LDA run on InSnCrF₆ (indium tin chromium fluoride) in P3, no. 143 finished: net magnetic moment = 0.3 μB per atom
r2SCAN+rVV10 run on MoPtTe₄ (molybdenum platinum telluride) in P3̄m1, no. 164 finished: net magnetic moment = 0.4 μB per atom
LAK run on MoVSe2Te2 in P3m1 finished: net magnetic moment = 0.2 μB per atom
PBEsol+U run on Cu2YBiO6 in R3 (remark: doubtful: the run may have ended in a false, metastable or unconverged electronic or spin state) finished: net magnetic moment = 0.0 μB per atom